First-principles data

Crystal & Symmetry & Functional & Volume per atom [Å³ per atom] \\
\hline
Ga2AlPBi2 & Imm2 & r2SCAN & 27.7 \\